{"compound": "the gas-phase dissociative ionization e⁻ + WO2Me2 → W(O)Me2 + O⁺ + 2 e⁻", "method": "ωB97M-V//ωB97X-D3(BJ)", "remark": "not checked against measurements; a ground state's spin is unsure", "thermochemical threshold energy at 0 K [eV]": 21.33}
{"compound": "corundum (aluminum oxide)", "system": "selenium-on-oxygen substitution, spin magnetic moments of 0 and 1 μB in charge states +6 and +5, respectively", "method": "DD-r2SCAN", "remark": "it has rearranged away from the named sites; an unsure charge correction; one vibration describes it poorly; such values missed their lab check", "Huang Rhys factor (charge +6, from the geometry of charge +5)": 26, "effective phonon energy (charge +6, along the +6/+5 configuration coordinate) [meV]": 51, "Huang Rhys factor (charge +5, from the geometry of charge +6)": 70, "effective phonon energy (charge +5, along the +6/+5 configuration coordinate) [meV]": 40, "emission width at 0 K (electron capture at charge +6) [eV]": 0.74}